DFT results

α-Ga2O3:F (R-3c) with 1.04% of O replaced by F (6.5 × 10^20 cm^-3) (neutral dopants in a periodic supercell, undoped r2SCAN lattice parameters, without SOC) was studied in LAK on r2SCAN geometries (remark: not checked against measurements), where its Fermi energy measured from the bottom of the conduction band equals 0.862 eV.